{"formula": "NbTi4S5Se5", "sg": "P3m1", "xc": "r²SCAN+rVV10", "formation energy [eV atom⁻¹]": -1.38}
{"formula": "monoclinic yttrium(III) oxide", "sg": "C2/m", "case": "+2.25% shear strain between [100] and [010]", "xc": "r²SCAN", "elastic strain energy [meV atom⁻¹]": 2.164, "τ_shear [GPa]": 2.240}
{"formula": "Ga2NbTa2", "sg": "P4/mbm", "xc": "DFT-LDA", "remark": "doubtful: it includes the strain energy of another functional's geometry", "formation energy [eV atom⁻¹]": -0.32}
{"formula": "Ca2SrBaS8", "sg": "P2", "xc": "optB88-vdW", "CBM effective mass [m_e]": 0.68}
{"formula": "Cu2CaSiS4", "sg": "I-42m", "case": "on the lattice of SrCu2SiS4", "xc": "r²SCAN", "static dielectric constant κ": 13.5}
{"formula": "3R-tantalum(IV) sulfide", "sg": "R3m", "case": "-2% biaxial strain in the (0001) plane", "xc": "HSEsol", "theoretical E_gap [eV]": 0.00}
{"formula": "Sn2Pb3Se2Te3", "sg": "R3m", "xc": "GGA-PBEsol", "remark": "without LO-TO splitting", "highest Γ-point phonon frequency [cm^-1]": 140}
{"formula": "BaAl2As2", "sg": "R-3m", "xc": "r²SCAN", "density [g cm⁻³]": 4.293, "average nearest-neighbor distance [Å]": 2.704, "lattice parameter along the a axis [Å]": 4.109, "unit-cell edge length c [Å]": 27.07, "⟨dNN⟩ (Al site, 4-fold coordination) [Å]": 2.560}
{"formula": "Mg3HgSeTe3", "sg": "P3m1", "xc": "PET-OMat-S (machine-learned potential)", "elastic constant C44 [GPa]": 11.74, "Poisson's ratio (Voigt–Reuss–Hill average)": 0.337, "polycrystalline longitudinal sound velocity [km/s]": 3.397, "transverse wave speed cT in a polycrystalline solid [km/s]": 1.684, "elastic Debye temperature θD [K]": 175.3}
{"formula": "CeHI2", "sg": "P63/mmc", "xc": "r²SCAN+D3(BJ)", "formation energy [eV atom⁻¹]": -1.57}
{"formula": "RhCu2Al", "sg": "P4/mmm", "xc": "r²SCAN", "density [g cm⁻³]": 8.519, "average nearest-neighbor distance [Å]": 2.526, "lattice parameter along the a axis [Å]": 3.573, "unit-cell edge length c [Å]": 3.924, "⟨dNN⟩ (Rh site, 12-fold coordination) [Å]": 2.611}
{"formula": "Bi2MgBa2", "sg": "Cmc21", "xc": "DFT-LDA", "remark": "doubtful: it includes the strain energy of another functional's geometry", "formation energy [eV atom⁻¹]": -0.85}
{"formula": "Pd2V", "sg": "Immm", "xc": "r²SCAN", "lowest optical-branch frequency at the BZ center (negative for an imaginary mode) [cm^-1]": 137.4}
{"formula": "NaBVO4", "sg": "I-4", "xc": "GGA-PBEsol", "elastic constant C13 [GPa]": 52.13, "elastic constant C33 [GPa]": 107.8, "elastic constant C44 [GPa]": 26.24, "maximum site-projected spin moment [Bohr magnetons]": 0.777, "Poisson's ratio (Voigt–Reuss–Hill average)": 0.313, "polycrystalline longitudinal sound velocity [km/s]": 6.155}
{"formula": "CuPdAsO", "sg": "P4/nmm", "xc": "MACE-MPA-0 (machine-learned potential)", "bulk modulus [GPa]": 53}
{"formula": "AlGaP2", "sg": "P-4m2", "case": "+0.5% biaxial strain in the (001) plane", "xc": "r²SCAN", "remark": "without LO-TO splitting", "highest Γ-point phonon frequency [cm^-1]": 438}
{"formula": "GaCsSe2", "sg": "C2/c", "case": "at 2 GPa", "xc": "DFT-LDA", "theoretical smallest direct gap [eV]": 2.471}
{"formula": "Ti2Nb4C3", "sg": "P-3m1", "xc": "PET-OMAD-S (machine-learned potential)", "elastic constant C44 [GPa]": 39.16, "Poisson's ratio (Voigt–Reuss–Hill average)": 0.330, "polycrystalline longitudinal sound velocity [km/s]": 6.097, "transverse wave speed cT in a polycrystalline solid [km/s]": 3.068, "elastic Debye temperature θD [K]": 430.3}
{"formula": "In4GaAs3P2", "sg": "R3m", "xc": "GGA-PBEsol", "remark": "without LO-TO splitting", "highest Γ-point phonon frequency [cm^-1]": 319}
{"formula": "Zn2TaSi", "sg": "P4/mmm", "xc": "r²SCAN", "density [g cm⁻³]": 9.756, "average nearest-neighbor distance [Å]": 2.663, "lattice parameter along the a axis [Å]": 3.765, "unit-cell edge length c [Å]": 4.079, "⟨dNN⟩ (Ta site, 12-fold coordination) [Å]": 2.738}
{"formula": "bismuth selenide bromide (BiSeBr)", "sg": "P21/m", "xc": "r²SCAN+D3(BJ)", "lowest optical-branch frequency at the BZ center (negative for an imaginary mode) [cm^-1]": 29.41}
{"formula": "barium silicide (BaSi2)", "sg": "P4332", "case": "+1.5% uniaxial strain along [001]", "xc": "SevenNet-l3i5 (machine-learned potential)", "elastic strain energy [meV atom⁻¹]": 0.377, "longitudinal stress in uniaxial tension (+) or compression (−) [GPa]": 0.317}
{"formula": "Pt5Cd", "sg": "C2/m", "xc": "r²SCAN+SOC", "average DOS within approximately ±0.2 eV of the Fermi level [states/eV per atom]": 0.962}
{"formula": "Mg2CdZn2Se5", "sg": "R3m", "xc": "r²SCAN", "lowest optical-branch frequency at the BZ center (negative for an imaginary mode) [cm^-1]": 31.51, "mean electronic dielectric constant ε∞": 5.493, "directionally averaged long-wavelength refractive index": 2.344}
{"formula": "SnSr4Te5", "sg": "I4/mmm", "case": "+0.75% uniaxial strain along [001]", "xc": "GGA-PBEsol", "remark": "doubtful", "mean electronic dielectric constant ε∞": 10.72, "directionally averaged long-wavelength refractive index": 3.273}
{"formula": "Mg6SeS5", "sg": "P-62m", "xc": "r²SCAN", "hole effective mass mh* harmonically averaged over directions [m_e]": 0.593, "highest Γ-point phonon frequency of the simulation cell [cm^-1]": 409.8, "enthalpy of mixing ΔH_mix from the P63/mmc end members MgSe and MgS [meV atom⁻¹]": 7.016}
{"formula": "SnHfCd2O6", "sg": "R3", "case": "-1.5% biaxial strain in the (0001) plane", "xc": "r²SCAN", "elastic strain energy [meV atom⁻¹]": 6.150, "average in-plane stress (σxx + σyy)/2 (tensile > 0) [GPa]": -5.260}
{"formula": "ZnRuSrH6", "sg": "R3m", "xc": "PET-OMat-S+D3(BJ) (machine-learned potential)", "bulk modulus [GPa]": 56}
{"formula": "TiGe2O6", "sg": "P-31m", "xc": "WC", "formation energy [eV atom⁻¹]": -2.12}
{"formula": "HfCa2Se4", "sg": "I4/mmm", "xc": "SevenNet-l3i5 (machine-learned potential)", "formation energy [eV atom⁻¹]": -1.47}
{"formula": "SnSc2O", "sg": "R-3m", "xc": "SevenNet-0 (machine-learned potential)", "bulk modulus [GPa]": 128}
{"formula": "AlAu2", "sg": "P63/mmc", "xc": "GGA-PBEsol", "lowest optical-branch frequency at the BZ center (negative for an imaginary mode) [cm^-1]": 46.78}